Calculations on the (V_O + H) complex near the SiO₂/Si₀.₇₅Ge₀.₂₅(001) interface with Si₀.₇₅Ge₀.₂₅ coherently strained to Si (at a depth of 1.8 Å in amorphous SiO₂ from interface 1) with r2SCAN meta-GGA (remark: one site in one model; its depth differs with its charge; not checked against measurements) yield a binding energy of H relative to an interstitial H 5.4 Å into the amorphous SiO₂, EF at the Si₀.₇₅Ge₀.₂₅ midgap (positive = bound) of 1.28 eV and an energy gained by binding H, relative to interstitial H 5.4 Å into a-SiO₂, for EF at the Si₀.₇₅Ge₀.₂₅ conduction-band edge of 1.03 eV.